Calculated properties

compound  symmetry  system  method  remark  result
H at an O vacancy near the interface of SiO2 with relaxed Si0.5Ge0.5(001)  -  0.0 Å into the a-SiO2 from interface 1  DFT-r2SCAN  one site in one model; not checked against measurements  E_b,H (positive if bound) w.r.t. interstitial H 8.6 Å into Si0.5Ge0.5 at E_F = E_V(Si0.5Ge0.5) 0.44 eV; E_b (positive = bound) vs. H_i at 8.6 Å depth in Si0.5Ge0.5, E_F = (E_V + E_C)/2 of Si0.5Ge0.5 0.51 eV; hydrogen binding energy (> 0 if bound) relative to the interstitial 8.6 Å within Si0.5Ge0.5, E_F at the CBM of Si0.5Ge0.5 0.51 eV
polar orthorhombic hafnium dioxide  Pca21, #29  O–Si defect pair (O_i–Si_Hf), charge -1, spin 1/2, about C1 symmetry, nucleus: O with 3 Hf at 2.03 to 2.14 Å, 4.55 Å from the atom with the most spin  r²SCAN on HSE06 geometries  this charge is never the stable one; the electron may be partly the host's own  quadrupolar coupling constant χ of oxygen-17 1.64 MHz; integrated spin magnetization in the atom's Voronoi volume 0.020 electrons
a single Cr adatom at a close-packed step of Ag(100)  -  -  RPBE  the same calculation in r2SCAN+rVV10 missed its lab check on metal adatoms  adsorption energy at the step foot, relative to the free atom (negative = bound) -1.894 eV
Mo-site S substitution at the coincidence interface joining tetragonal MoSi2(110) to O-terminated α-quartz-type SiO2(0001)  -  1 solute per 1.59 nm², 9:7 surface unit cell match, twist angle 19°, SiO2 strain 4.4% and 4%  DFT-r2SCAN  this method missed its lab check; an idealized interface, with no sites tried inside the SiO2; the partner has distorted; the conductor would break within itself first; the fracture surfaces are metastable; the bare oxygen-rich face may have a lower form  change in ideal work of separation per segregant atom, Rice-Wang thermodynamic model, segregant on the MoSi2 fracture surface (negative if embrittling) -1.23 eV; segregation-induced change in W_sep per unit area (solute staying on the MoSi2 fracture surface) -0.12 J m-2
indium in place of an tantalum atom in amorphous TaB2  -  averaged over sites  PBEsol on r²SCAN geometries  not checked against measurements; a learned potential made the glass  substitution energy relative to bulk In and bulk Ta 3.99 eV
clean Ir(111) surface  -  Hf atom (bonded to 3 N and C, and to 2 Ir of the surface) of intact adsorbed HfCp(NMe2)3, θ = 0.98 nm⁻²  r²SCAN ΔSCF on r²SCAN+rVV10 geometries  not checked against measurements; partly dissociated, with a bond stretched by over 18%; less sure for a transition metal in a compound  core-level Hf 4f7/2 binding-energy shift (relative to Hf bonded to 3 N and 5 C in gaseous HfCp(NMe2)3, after adding the adsorbate-free surface's work function) 0.30 eV; initial-state part of the Hf 4f7/2 shift (relative to Hf bonded to 3 N and 5 C in gaseous HfCp(NMe2)3, after adding the adsorbate-free surface's work function) 2.68 eV; final-state (screening) part of the Hf 4f7/2 shift (relative to Hf bonded to 3 N and 5 C in gaseous HfCp(NMe2)3, after adding the adsorbate-free surface's work function) -2.38 eV
HfZrO4  Pc  La on Hf's site next to Y on Hf's site, polar orthorhombic phase, Hf and Zr in alternate (001) planes, charge -1, spin 1/2, about C1 symmetry, nucleus: Zr with 7 O at 2.04 to 2.30 Å, 4.04 Å from the atom with the most spin  r²SCAN on HSE06 geometries  this charge is never the stable one; the isotropic part is numerically unsure by about 3 MHz; the isotropic part lacks core polarization; in a test radical the isotropic part was over 25% off the all-electron value  ⁹¹Zr isotropic hyperfine coupling constant -13.6 MHz
β-Si3N4  P63/m  Hf on Si's site next to P on Si's site, charge -3, atom: N with 2 Si at 1.72 to 1.77 Å, 1 P at 1.83 Å and 1 Hf at 2.37 Å, 1.8 Å from the defect  HSE06 ΔSCF on r²SCAN geometries  such values missed their lab check  nitrogen 1s core-electron binding energy minus its value at the same site in the defect-free lattice -1.01 eV; N 1s XPS chemical shift vs. the mean of all nitrogen sites in the defect-free crystal -0.91 eV
In-Ga-Zn oxide (amorphous, 10:1:1 metal atomic ratio)  -  In atom (bonded to 6 O; 3.68 Å from the defect) at an O vacancy holding one H (charge -1; as H on metal; the missing O was bonded to 3 In; nearest metals In at 1.8 Å, In at 2.2 Å, In at 2.2 Å, In at 2.9 Å and In at 3.6 Å)  DFT-r2SCAN  not checked against measurements; a learned potential made the glass; it may ionize in a larger cell; metals trap two of the electrons, and in HSE06 such forms are almost never as stable as charge +1; without the cell's charged background, about 0.2 eV higher per unit of positive charge; with the core hole its sign may differ  initial-state chemical shift of the In 1s binding energy from its mean in the defect-free film -0.35 eV; change in the atom's initial-state In 1s binding energy on introducing the defect -0.36 eV
O diffusion along the Σ19 (331)[1-10] symmetric tilt grain boundary in fcc Cu  -  -  RPBE  the same calculation in r2SCAN missed its lab check  O interstitial migration barrier along [1-10] 0.14 eV; O interstitial migration barrier along [11-6] 1.01 eV
clean AlN(10-10)  -  N atom (in C2H6N; bonded to 2 C, and to Al of the surface) of reacted HfCp(NMe2)3 (split into C9H17HfN2 (on Al and N) and C2H6N (on Al)), θ = 0.59 nm⁻²  r²SCAN on r²SCAN+rVV10 geometries  other products may be lower  Bader effective charge of nitrogen in the ground state -1.44 e; Bader atomic charge q(N) in the core-hole final state, hole charge counted -1.29 e; ΔN_Bader of the adsorbate (core-hole state minus ground state, overestimates charge transfer) 0.18
2H-MoS2  P63/mmc  Cl on S's site next to Ti on Mo's site, 2H polytype, at the measured lattice, charge -1, atom: Ti with 5 S at 2.39 to 2.40 Å and 1 Cl at 2.47 Å, part of the defect  HSE06 ΔSCF on r²SCAN geometries  such values missed their lab check, which had only other elements  Ti 2p XPS chemical shift vs. Ti on the Mo site (q = -2) 0.64 eV
TiC  Fm-3m  cleavage on the (311) plane, cut between atomic planes 0.65 Å apart, with C outermost on one side and Ti on the other  DFT-r2SCAN  r2SCAN probably overstates the clean faces' magnetism  cleavage stress σ at an opening of 3.6 Å (unrelaxed) 2.01 GPa
4H-SiC  P63mc  Al on Si's site next to vanadium (V, which isn't a vacancy) on Si's site, 4H polytype, charge 0, on the Si site with 4 C at 1.89 to 1.90 Å and the Si site with 4 C at 1.88 to 1.89 Å, atom: Al with 4 C at 1.96 to 2.03 Å, part of the defect  PBEsol ΔSCF on r²SCAN geometries  such values missed their lab check, which had only other elements  Al 2p XPS chemical shift vs. Al on the Si site (q = -1) 0.59 eV
N2O(ads) → N2(ads) + O(ads) on MeCp-covered Rh(111) (1.9 MeCp/nm²)  -  surface cell area 1.57 nm²  rev-vdW-DF2  this method missed its lab check on clean surfaces' barriers; the clean surface's cell may differ in width  coverage-induced shift of the transition-state energy from its clean-surface value, both relative to the gas phase -0.33 eV
clean Ru(0001) surface  -  band of the umbrella of CH3 bonded to two Ru (mixed with the antisymmetric deformation of CH3 bonded to two Ru; one mode per cell) at the reacting site after the step AlMe3 → AlMe2* + Me*, cell area 1.0 nm²  rev-vdW-DF2  such values missed their lab check in r2SCAN+rVV10; the product may have lower forms  harmonic wavenumber 1300 cm^-1
In-Ga-Zn oxide (amorphous, 3:1:1 metal atomic ratio)  -  Zn atom (bonded to 5 O; 2.41 Å from the defect) at interstitial H (charge +1; as a hydroxyl; nearest metals Ga at 2.4 Å, Zn at 2.4 Å, Zn at 2.7 Å, In at 3.0 Å and In at 3.2 Å)  HSE06 on r²SCAN geometries  such values missed their lab check; a learned potential made the glass  ⁶⁷Zn quadrupolar coupling constant C_Q 10.4 MHz
the reaction CH2OH* → HCHO* + H* on N-terminated ε-TaN(10-11)  -  -  RPBE//rev-vdW-DF2  not checked against measurements  reaction energy at infinite separation of the adsorbed species -1.70 eV
GaF3 (amorphous)  -  reaction Ga(C2H5)* + 2 F* → Ga vacancy + GaF2(C2H5)(g) at a top Ga atom (originally bonded to 5 F), 1.39 nm² surface cell  r²SCAN+rVV10  not checked against measurements; one site of one small amorphous model  etch product desorption energy 3.32 eV
aqueous conversion of CH3C(O)OOH + Si(OH)3(Ge(GeH3)3) into CH3COOH + Si(OH)3(OGe(GeH3)3)  -  1 molar in pure water, molecules treated as undissociated, explicit solvent omitted  ωB97M-V/C-PCM//B3LYP-D4  checked against only a few measurements  Gibbs free energy of reaction at 25 °C -445.6 kJ/mol
hexagonal lanthanum(III) oxide  P-3m1, #164  Si–Si defect pair (Si_La–Si_La), charge 0, C1 but nearly Cs symmetry, atom: the defect's Si with the shorter distance to its nearest O, with 4 O as neighbours  DFT-r2SCAN  -  largest eigenvalue of the on-site force-constant matrix (all other atoms held fixed) 43.4 eV/Å²; on-site force constant along the intermediate principal axis (all other atoms fixed) 39.9 eV/Å²; lowest eigenvalue of the single-atom Hessian (all other atoms frozen) 35.6 eV/Å²
hydroxylated α-cristobalite SiO2(101) (single silanols, 4.9 OH/nm²)  -  reaction O-SiH2(NHtBu)* + MeOH → O-SiH2(OMe)* + tBuNH2 (co-reactant's ligand exchange; following O-H* + SiH2(NHtBu)2 → O-SiH2(NHtBu)* + tBuNH2; the grafted Si is bonded to one O of the surface), 1.63 nm² supercell  HSE06-D3(BJ)//r²SCAN+rVV10  not checked against measurements  reactant adsorption energy (negative if bound) -0.84 eV; reaction energy with reactants and products at infinite separation -0.06 eV; energy of the separated products relative to the separated reactants for the best site identified -0.19 eV
the gas-phase protolysis SiCl2(OH)2 + H2O → SiCl(OH)3 + HCl  -  -  PW6B95-D3(BJ)//ωB97X-D3(BJ)  the same calculation in ωB97M-V missed its lab check on activation energies; part of the path wasn't followed, so the barrier may be higher  298 K activation enthalpy for the singlet channel measured from the separated-reactant asymptote 47.0 kJ/mol
HfO2 (polar orthorhombic, No. 29) doped with Al and V on 6.25% and 6.25% of the cation sites respectively  -  zero stress, single Hf28Al2V2O64 SQS, homogeneous polarization switching via the tetragonal phase  DFT (LDA)  not checked against measurements; the tetragonal structure is distorted  barrier height for polarization switching 40.4 meV per formula unit; energy of the polarization-reversed state with respect to the starting state, for a fixed dopant arrangement 10.8 meV per formula unit; P_s = ΔP/2 along the c axis 51.1 μC cm⁻²